## a free-standing (-201) film of 2 cation layers cut from θ (C2/m) Al2O3, indexed on a 11.8 × 2.9 × 5.6 Å cell, bare
HSE06 on r2SCAN+rVV10 geometries results
remark: not checked against measurements
energy of the crystal that it was cut from relative to the bulk α (corundum, R-3c) phase: 44.9 meV per cation